According to transition-state theory on HSE06-D3(BJ)//r2SCAN+rVV10, the reaction Ru(tmm)(CO)3 → Ru(tmm)(CO)2* + CO (Ru(tmm)(CO)3 = tricarbonyl(trimethylenemethane)ruthenium) at a full inhibitor layer of benzotriazole (bound by benzotriazole + NH2* → C6H4N3* + NH3; 3.4 per nm²) on amorphous Si3N4 with surface densities of 4.3 NH2 and 4.3 NH per nm² (lateral cell area 1.16 nm², under 10 Pa of gas) (remark: not checked against measurements; from a constrained structure, not a true saddle; its edge-sharing tetrahedra may be unusually reactive; one patch of a glass that a learned potential made; the slab has a lower form; with estimated vibrations) has an Arrhenius activation energy E_a with the adsorbed state as initial state, T = 250 °C of 3.77 eV, a common logarithm of the forward reaction rate coefficient (per second, from the adsorbed state) at 250 °C of -22.9 and a log10 of the reaction probability at 250 °C of -35.4.

At the transition-state theory on ωB97M-V//r2SCAN+rVV10 level, the reaction Mo(NMe2)3* + H2 → MoH(NMe2)2* + HNMe2 on amorphous SiO2 slab with a surface OH density of 4.1 nm⁻² after a single ligand exchange between Mo(NMe2)4 and O-H* giving O-Mo(NMe2)3* and Me2NH (lateral cell area 1.45 nm², under 10 Pa of gas) (remark: not checked against measurements; a structure isn't fully relaxed; one patch of a glass that a learned potential made; the adsorbed molecule has a nearly broken bond; the slab has a lower form) shows an Arrhenius activation energy E_a with the adsorbed state as initial state, T = 250 °C of 0.77 eV and a common logarithm of the forward reaction rate coefficient (per second, from the adsorbed state) at 250 °C of 6.4.

According to transition-state theory on rev-vdW-DF2//r2SCAN+rVV10, the reaction HfCl4 → HfCl3* + Cl* at a full inhibitor layer of benzaldehyde (bound by benzaldehyde → C7H5O* + ½ H2; 2.5 per nm²), less one molecule per cell, on bare (0001) face of ruthenium (lateral cell area 1.57 nm², under 10 Pa of gas) (remark: not checked against measurements; an unconfirmed saddle; the inhibitors move aside, over an unknown barrier; with estimated vibrations) has an Arrhenius activation energy E_a with the adsorbed state as initial state, T = 250 °C of 0.84 eV, a common logarithm of the forward reaction rate coefficient (per second, from the adsorbed state) at 250 °C of 5.0 and a log10 of the forward turnover frequency in s⁻¹ at 250 °C, neglecting the reverse reaction of 3.2.